Calculated properties

orthorhombic Hf0.5Zr0.5O2 capacitor with TiN(111) electrodes, model's 24 Hf atoms bonded to seven O in the orthorhombic Hf0.5Zr0.5O2 in a stack
functional: PBEsol on r2SCAN geometries
remark: atoms' shifts narrowly missed their lab check; one small model of the interface; the stack's own moments are left out; the shift's zero is unsure by a few tenths of an eV; the frozen core made Hf's shifts 21% too large in test molecules
mean initial-state Hf 4f binding-energy shift (relative to the mean line 3 to 5.5 Å from the metal in the orthorhombic Hf0.5Zr0.5O2): 0.02 eV
lowest initial-state Hf 4f binding-energy shift (relative to the mean line 3 to 5.5 Å from the metal in the orthorhombic Hf0.5Zr0.5O2): -0.42 eV
highest initial-state Hf 4f binding-energy shift (relative to the mean line 3 to 5.5 Å from the metal in the orthorhombic Hf0.5Zr0.5O2): 0.29 eV

amorphous HfO2/amorphous InGaZn4O7 heterostructure, model's 16 Hf atoms bonded to seven O in the amorphous HfO2 in a stack
functional: PBEsol on HSE06 geometries
remark: atoms' shifts narrowly missed their lab check; one small model of the interface; the frozen core made Hf's shifts 21% too large in test molecules
mean initial-state Hf 4f binding energy shift relative to the average in the amorphous HfO2 interior: 0.03 eV
minimum Hf 4f binding energy shift without final-state screening, measured from the average line inside the amorphous HfO2: -0.28 eV
highest initial-state Hf 4f binding energy shift with respect to the average inside the a-HfO2: 0.61 eV